Computed values

Formula; Case; Method; Calculated smallest direct gap [eV]
MoWTe4; free-standing 2D crystal, under an in-plane biaxial strain of -1.6%; r²SCAN; 1.256